Calculated properties

According to PBEsol, orthorhombic Au3Al5 in Pmmm, #47 has a lowest ω_opt(Γ) (< 0 if imaginary) of -36.19 cm^-1.